Q: What does hybrid DFT (HSE06) give for a-InGaZnO₄ (cooled at 270 K/ps) with interstitial H (site-averaged, E_F at the CBM, relative to ½H₂) (remark: a learned potential made the glass; not checked against measurements; some of its traps are shallow in r2SCAN, and may ionise in a larger cell)?
A: The formation energy (charge -1) is 0.39 eV.